Compound, System, Functional, Remark, Result
amorphous SiO2 surface bearing 4.1 OH groups per nm², "tetrakis(dimethylamido)hafnium adsorbed on a full inhibitor layer of (dimethylamino)dimethyl(octyl)silane (bound by SiMe2(nOct)(NMe2) + H* → SiC10H23* + C2H7N; 2.8 per nm²), 1.45 nm² periodic slab, gas held at 10 Pa", transition-state theory on rev-vdW-DF2//r²SCAN+rVV10, not checked against measurements; one patch of a glass that a learned potential made; the slab has a lower form; with estimated vibrations, "log10 of the equilibrium fractional coverage by the intact molecule, ignoring reactions (250 °C) -7.6"
bare tungsten(110), "reaction MoCl5 → MoCl4* + Cl* at a full inhibitor layer of imidazole (bound by imidazole → C3H3N2* + ½ H2; 6.1 per nm²), cell footprint 1.48 nm²", rev-vdW-DF2//r²SCAN+rVV10, "not checked against measurements; other bonds change too; the inhibitors move aside, over an unknown barrier", reaction energy (from the separated reactants to the adsorbed products) -2.02 eV
bare Ru(10-10), "MoO2Cl2 adsorbed on a full inhibitor layer of aniline (bound by aniline → C6H6N* + ½ H2; 3.3 per nm²), 0.92 nm² cell", transition-state theory on optB88-vdW//r²SCAN+rVV10, "not checked against measurements; its electronic state is in doubt; r2SCAN+rVV10's magnetism here may be an artefact; the inhibitors move aside, over an unknown barrier; with estimated vibrations", Arrhenius activation energy of molecular desorption (400 °C) 1.25 eV; log10 of the rate constant of molecular desorption in s⁻¹ (250 °C) 5.2; log10 of the rate constant of molecular desorption in s⁻¹ (400 °C) 8.0; log10 of the rate constant of molecular desorption in s⁻¹ (550 °C) 9.7
amorphous HfO2 surface bearing 6.7 OH groups per nm², "reaction O-H* + LaCp3 → O-La(C5H5)2* + CpH (LaCp3 = tris(cyclopentadienyl)lanthanum), 1.19 nm² periodic slab, gas held at 10 Pa", transition-state theory on ωB97M-V//r²SCAN+rVV10, r2SCAN+rVV10 missed its lab check on sticking probabilities; one patch of a glass that a learned potential made, "log10 of the net rate per site in s⁻¹, ignoring competing reactions (150 °C) 4.1; log10 of the net rate per site in s⁻¹, ignoring competing reactions (250 °C) 4.1; log10 of the net rate per site in s⁻¹, ignoring competing reactions (350 °C) 4.1; log10 of the net rate per site in s⁻¹, ignoring competing reactions (450 °C) 4.0"
bare copper(111), "reaction Ru(tmm)(CO)3 → Ru(tmm)(CO)2* + CO* (Ru(tmm)(CO)3 = tricarbonyl(trimethylenemethane)ruthenium) at a full inhibitor layer of octylphosphonic acid (bound by OctPO3H2 → PC8H18O3* + ½ H2; 5.4 per nm²), less one molecule per cell,, cell footprint 1.48 nm²", optB88-vdW//r²SCAN+rVV10, "not checked against measurements; a structure isn't fully relaxed; a surface atom is drawn up, over an unknown barrier; from a constrained structure, not a true saddle; the inhibitors move aside, over an unknown barrier; the reference layer relaxed to a lower form", "transition-state energy (relative to the separated reactants) 3.23 eV; activation barrier (from the adsorbed state) 3.75 eV; shift of the transition-state energy by the inhibitor (inhibited less uninhibited surface, each at its best site) 3.27 eV"
clean (100) surface of TiN, "Mo(CO)6 adsorbed on a full inhibitor layer of bis(dimethylamino)dimethylsilane (bound by SiMe2(NMe2)2 → SiC4H12N* + C2H6N*; 1.1 per nm²), less one molecule per cell,, 1.78 nm² periodic slab, gas held at 10 Pa", transition-state theory on r²SCAN+rVV10, not checked against measurements; its electronic state is in doubt; with estimated vibrations, "log10 of the equilibrium fractional coverage by the intact molecule, ignoring reactions (250 °C) 0.0"
amorphous WO3 with 4.1 OH per nm² (a model of tungsten's native oxide), "reaction Hf(NMe2)4 → HfC8H24N4(H2)* (in which the surface's O-H bond parts, with what it took from the surface in brackets; Hf(NMe2)4 = tetrakis(dimethylamido)hafnium) at a full inhibitor layer of butylphosphonic acid (bound by BuPO3H2 + OH* → PC4H10O3* + H2O; 1.4 per nm²), 1.46 nm² cell", r²SCAN+rVV10, not checked against measurements; one patch of a glass that a learned potential made, reaction energy (from the separated reactants to the adsorbed products) -3.74 eV
"amorphous MoO3 with an OH density of 4.1 nm⁻², as a model of native Mo oxide", "reaction O-[C4H12NSi]* + Hf(NMe2)4 → O-Hf(NMe2)3* + [C4H12NSi]NMe2 (Hf(NMe2)4 = tetrakis(dimethylamido)hafnium) at a full inhibitor layer of bis(dimethylamino)dimethylsilane (bound by SiMe2(NMe2)2 + H* → SiC4H12N* + C2H7N; 2.0 per nm²), cell footprint 1.46 nm²", optB88-vdW//r²SCAN+rVV10, not checked against measurements; a structure isn't fully relaxed; one patch of a glass that a learned potential made, reaction energy (from the separated reactants to the adsorbed products) -1.63 eV